* fluorine incorporated in place of oxygen in a low-density amorphous InGaZnO4 network (mass density 4.75 g/cm³), O site with d(O–Ga) = 1.83 Å, d(O–Zn) = 2.00 Å, d(O–In) = 2.06 Å in the defect-free cell: DD-PBE0 (remark: a learned potential made the glass; not checked against measurements; one site in one model; includes a lasting rearrangement of the glass) transition level below conduction band (+1/-1) 0.50 eV